Calculated properties

formula  symmetry  system  theory  remark  specific surface energy [J m⁻²]
MoCd7As15Se  P1  (010) surface  r2SCAN+rVV10  perhaps lowered by a distortion  0.5
Ag2GaBSe4  I-4  (110) surface  DFT-r2SCAN  -  0.6
monoclinic PtZn2O4(010) surface  #8  -  DFT-r2SCAN  -  1.8
tetragonal Cu2MgSi2(103) surface  #139  -  DFT-r2SCAN  -  1.2
hexagonal Rh2Y(10-12) surface  #194  -  DFT-r2SCAN  -  1.9
orthorhombic CuRbCsAs(201) surface  #31  -  DFT-r2SCAN  may be polar  0.3
rhombohedral Sn3Mg3O6N2(01-12) surface  #166  -  DFT-r2SCAN  -  1.4
LuOI  P4/nmm  (001) surface  DFT-r2SCAN  -  0.0
monoclinic ReSm3O8(001) surface  #14  -  DFT-r2SCAN  -  0.8
Mg3Pt3Au2B  C2/m  (20-3) surface  DFT-r2SCAN  -  1.1
tetragonal SnTe3(113) surface  #123  -  r2SCAN+rVV10  -  0.4
orthorhombic Rh4U3P4(015) surface  #71  -  DFT-r2SCAN  -  1.4
CoRhGa2  Fm-3m  (110) surface  DFT-PBEsol  -  1.5
hexagonal Pt9Sc5Si7(11-21) surface  #174  -  DFT-r2SCAN  -  1.8
orthorhombic Al2Ni3Si3(012) surface  #59  no spin  DFT-r2SCAN  -  1.6
orthorhombic IrRhGe2(011) surface  #31  -  DFT-r2SCAN  -  1.7
orthorhombic ReTi5Mg2N8(001) surface  #71  -  DFT-r2SCAN  -  1.3
cubic Mg4GeS2(111) surface  #227  -  DFT-r2SCAN  -  0.4
La2Ni7Al3  P2/m  (10-1) surface, no spin  DFT-r2SCAN  -  1.5
WC-type ZrTe(10-10) surface  -  -  DFT-r2SCAN  -  1.3
rhombohedral GeSbSe2Br(0001) surface  #166  -  r2SCAN+rVV10  -  0.1
cubic Co2MnAs(111) surface  #225  -  DFT-r2SCAN  -  1.8
cubic Ga3Rh4Mn(311) surface  #227  -  DFT-r2SCAN  -  2.1
tetragonal GaInNi4Mn2(001) surface  #123  -  DFT-r2SCAN  -  1.9
MgNiGa  P4/nmm  (001) surface, no spin  DFT-PBEsol  -  0.7
orthorhombic IrCaSi(101) surface  #62  -  DFT-PBEsol  -  0.9
InOCl  R3m  (0001) surface  r2SCAN+rVV10  -  0.2
rhombohedral HfSc2N(10-14) surface  #166  -  DFT-r2SCAN  -  1.4
monoclinic WNb4Sb4O19(013) surface  #9  -  DFT-r2SCAN  -  0.8
hexagonal Pd3Y7(21-31) surface  #186  -  DFT-r2SCAN  -  1.1
tetragonal CdRb2O2(001) surface  #139  -  DFT-r2SCAN  -  0.2
trigonal Al2CaSiN4(10-10) surface  #152  -  DFT-r2SCAN  -  2.3